First-principles data

rhombohedral CdOsF6 in R-3, #148, neutral vacant F site (VF), vs. pure elements, 32 atoms/cell | DFT (r2SCAN) (remark: doubtful: the cells may differ in a second way, such as a distortion that only some of them made, so their differences needn't come from the stated change) | formation energy 3.7 eV
monoclinic PdCuTe4 in P2/m, #10, neutral vacant Pd site (VPd), vs. pure elements, 24 atoms/cell | hybrid DFT (HSE06) (remark: doubtful: it includes the strain energy of another functional's geometry) | formation energy 2.1 eV
rhombohedral Ca2Rh3Ni in R-3m, #166, neutral C at an interstitial site (C(i)), vs. pure elements, 24 atoms/cell | hybrid DFT (HSE06) (remark: doubtful: it includes the strain energy of another functional's geometry) | formation energy 0.0 eV
tetragonal Sr2PdPt3Sb4 in P-4m2, #115, neutral Pd on the Sb site (PdSb) (site 3 of 3), vs. pure elements, 30 atoms/cell | DFT (r2SCAN) | formation energy 1.7 eV
monoclinic Ca3Pd2Ag7 in C2/m, #12, neutral vacant Pd site (VPd), vs. pure elements, 36 atoms/cell | MACE-MPA-0 (machine-learned potential) | formation energy 0.9 eV
tetragonal ScTi2InC in P4/mmm, #123, neutral vacant In site (VIn), vs. pure elements, 30 atoms/cell | DFT (LDA) (remark: doubtful: it includes the strain energy of another functional's geometry) | formation energy 4.4 eV
orthorhombic In8P7As in Pmmm, #47, neutral As on the In site (AsIn) (site 3 of 4), vs. pure elements, 32 atoms/cell | DFT (r2SCAN) | formation energy 0.7 eV
C15 YbIr2, neutral vacant Ir site (VIr), 24-atom simulation cell, Yb-rich chemical potentials | rSCAN (remark: doubtful: it includes the strain energy of another functional's geometry) | formation energy 0.7 eV